Simulation summary

According to r2SCAN molecular dynamics, the recoil ejection of Al from the surface of surface obtained by adding 1.2 O atoms per nm² to bare Al(111) (kick along the outward normal to the Al atom, which has 9 Al-Al and 1 Al-O bonds to the surface and lies 0.76 Å below the highest atom, 0.83 nm² cell at 0 K, one trajectory after a recoil of 5.224 eV) has a height of the Al atom above its initial position at 8.76 fs of 0.53 angstrom, a height of the Al atom above its initial position at 18.08 fs of 1.06 angstrom, a height of the Al atom above its initial position at 26.19 fs of 1.51 angstrom, a height of the Al atom above its initial position at 36.62 fs of 2.04 angstrom, a height of the Al atom above its initial position at 48.27 fs of 2.58 angstrom and a height of the Al atom above its initial position at 59.4 fs of 3.02 angstrom.